{"formula": "Rh5In6", "sg": "Immm", "case": "(001) surface plane, 20.3 Å thin film", "xc": "r2SCAN+SOC", "work function φ [eV]": 4.46}
{"formula": "Sc2Pd2Ga", "sg": "Immm", "case": "(100) surface, 8.5 Å film", "xc": "HISS", "work function φ [eV]": 4.10}
{"formula": "Nb5Te", "sg": "Cmmm", "case": "(010) surface, 20.6 Å film", "xc": "PBEsol", "work function φ [eV]": 4.92}
{"formula": "lithium ozonide (LiO3)", "sg": "Imm2", "case": "(010) surface plane, 12.4 Å thin film", "xc": "r2SCAN", "work function φ [eV]": 6.48}
{"formula": "V", "case": "(0001) film, about 11 Å thick", "xc": "LDA", "work function φ [eV]": 4.12}
{"formula": "Ti2V2W3", "sg": "R-3m", "case": "(10-11) surface plane, 11.2 Å thin film", "xc": "HSE06", "work function φ [eV]": 3.61}
{"formula": "Ag2Al", "sg": "Cm", "case": "(010) surface plane, 7.3 Å thin film", "xc": "HISS", "work function φ [eV]": 4.30}
{"formula": "Fe2Pd8Al", "sg": "C2/m", "case": "(100) surface, 6.6 Å film", "xc": "r2SCAN", "work function φ [eV]": 4.40}